Computed values

| Formula | Symmetry | Case | Functional | Result |
|---|---|---|---|---|
| BiNbO4 | Cmc21 | +2% uniaxial strain along [100] | PET-OMat-S (machine-learned potential) | energy relative to the unstrained cell 4.123 meV/atom; uniaxial stress, positive in tension 4.607 GPa |
| ordered In0.75Ga0.25As0.5Sb0.5 | No. 38 | +2% (010) biaxial strain | GGA-PBEsol | energy relative to the unstrained cell 6.765 meV/atom; mean in-plane stress, positive in tension 1.789 GPa |
| NiCo5Fe2 | No. 139 | uniaxially strained by -2% along [001] | EAM (force field) | energy relative to the unstrained cell 0.578 meV/atom; uniaxial stress, positive in tension -0.824 GPa |
| ordered Cd0.5Zn0.5Te | No. 160 | -1% (0001) biaxial strain | vdW-DF-cx+U | energy relative to the unstrained cell 1.477 meV/atom; mean in-plane stress, positive in tension -0.781 GPa |
| AlZnY | No. 194 | -3.6% (0001) biaxial strain | SevenNet-0 (machine-learned potential) | energy relative to the unstrained cell 19.53 meV/atom; mean in-plane stress, positive in tension -3.873 GPa |
| Zr27O49 | P3m1 | +1.6% biaxial strain in the (11-20) plane | GGA-PBEsol | energy relative to the unstrained cell 6.060 meV/atom; mean in-plane stress, positive in tension 5.181 GPa |
| Sr6Ca6SnSi5 | P-6 | -0.75% biaxial strain in the (0001) plane | vdW-DF3-opt2 | energy relative to the unstrained cell 0.835 meV/atom; mean in-plane stress, positive in tension -0.587 GPa |
| HfSrBaS4 | No. 65 | +1% equibiaxial strain in (001), other strain components zero | PET-MAD-S 1.6 (machine-learned potential) | energy relative to the unstrained cell 2.249 meV/atom; mean in-plane stress, positive in tension 1.324 GPa |